Simulation summary

Task: estimate the vdW-DF3-opt2 result for HfAlSe (P4/nmm) (on the lattice of HfGaSe).
Answer: density of states within about 0.2 eV of the Fermi level 0.454 states/eV per atom

Task: estimate the DFT-LDA result for hexagonal Ti4InSiC2 (P-6m2).
Answer: density of states within about 0.2 eV of the Fermi level 0.386 states/eV per atom

Q: What does r2SCAN+rVV10 give for TiAu2 (P4/nmm)?
A: The density of states within about 0.2 eV of the Fermi level is 0.430 states/eV per atom.

Task: estimate the r2SCAN+SOC result for tetragonal Sc4PtAg3 intermetallic (P4/mmm).
Answer: density of states within about 0.2 eV of the Fermi level 0.700 states/eV per atom